At the HSE06 ΔSCF on r2SCAN+rVV10 geometries level, an F atom (in C4HF6; bonded to C; F-C 1.36 Å; one of 3 alike) of reacted hexafluorobutadiene (turned into C4HF6 (with H from the slab, on Hf and O)) on OH-terminated m-HfO2(001) (7.6 bridging OH nm⁻²) (coverage 0.95 per nm²) (remark: not checked against measurements; other products may be lower) shows a core-level F 1s binding-energy shift relative to F bonded to C in gaseous C4F6, a mean over 6 such atoms of -1.70 eV.